Simulation summary

Compound	Symmetry	Case	Theory	Remark	Result
orthorhombic FePI	Pmn21	Se_P, 1 in 8	optB86b-vdW	doubtful: the moment doesn't fit the electron count, so bands are partly filled on this k-mesh	total spin moment per cell 0.851 μ_B; largest local spin magnetic moment μ_spin 0.203 μ_B
tetragonal Si3GeSn2	I-4m2	(100)-oriented surface, 4.1 Å film, hydrogen-capped	DFT (LDA)	-	ionization potential 4.88 eV